DFT results

elpasolite Rb₂NaAlF₆
functional: Boltzmann equation in r2SCAN
ratio of coherence conductivity κ_c to total lattice thermal conductivity κ_L at 300 K (BTE with the r2SCAN functional): 6.13 %
anisotropy factor κ_lat(max)/κ_lat(min) at T = 300 K from the BTE with the r2SCAN meta-GGA: 1.00
300 K lattice thermal conductivity (LTC) in the lowest-κ direction from r2SCAN Boltzmann transport calculations: 2.93 W/m-K
average phonon linewidth-to-frequency ratio at 300 K from the Boltzmann transport equation with r2SCAN: 3.93 %
average κ_L (r2SCAN, 300 K): 2.93 W/m-K

LiRu2Si (Fm-3m)
functional: anisotropic Eliashberg theory in r2SCAN
superconducting transition temperature from anisotropic Eliashberg theory in r2SCAN, including any correction for spin-orbit coupling: 6.4 K